Simulation summary

HgAlInTe$_2$Se$_2$ (space group C2); GGA-PBE; directional harmonic mean hole mass ⟨1/m$_h$*⟩⁻¹: 0.231 m₀
In$_4$Ga$_4$SSe$_7$ (space group Pm), -1.2% uniaxial deformation along [010]; PBE+D3(BJ); directional harmonic mean hole mass ⟨1/m$_h$*⟩⁻¹: 0.178 m₀; total energy per atom referenced to zero strain: 0.886 meV/atom; σ (uniaxial, tension positive): -0.841 GPa